NaAgLiRhH<sub>6</sub> (#156)
functional: PET-OMat-S (machine-learned potential)
remark: doubtful: the cell and its end members may not have kept one structure
enthalpy of mixing ΔH<sub>mix</sub> from the P-3m1 end members Na<sub>2</sub>LiRhH<sub>6</sub> and Ag<sub>2</sub>LiRhH<sub>6</sub>: 7.709 meV per atom